Simulation summary

compound, space group, system, theory, remark, result
BaCuScSeS2, Cmcm, -, r²SCAN, -, F_vib including zero-point energy at 50 K 30 meV/atom; F_vib including zero-point energy at 100 K 26 meV/atom; F_vib including zero-point energy at 200 K 6 meV/atom; F_vib including zero-point energy at 298 K -25 meV/atom; F_vib including zero-point energy at 600 K -162 meV/atom; F_vib including zero-point energy at 1000 K -404 meV/atom
AlB₁₂C₂, Cm, at a temperature of 600 K, r²SCAN, -, 50% thermal conductivity accumulation frequency at 100 nm grain size 224 cm⁻¹; 90% thermal conductivity accumulation frequency at 100 nm grain size 514 cm⁻¹
Sr3Bi2, R-3, at 300 K, r²SCAN+rVV10, "metallic, and in good metals electrons carry most of the heat; the lattice part leaves out scattering by electrons, so may be too high", "κL along a in a single 100 nm grain 0.72 W m⁻¹ K⁻¹; single-grain lattice thermal conductivity κl (b axis, 100 nm grain) 0.72 W m⁻¹ K⁻¹; lattice thermal conductivity along the c axis within a single 100 nm grain 0.68 W m⁻¹ K⁻¹"
Cs₂Zn₃O₄, Ibam, -, r²SCAN, -, "rms displacement of O along the a axis at 298 K 0.097 Å; RMS atomic displacement (O, b axis, 298 K) 0.102 Å; root-mean-square displacement of oxygen along the c axis at 298 K 0.110 Å"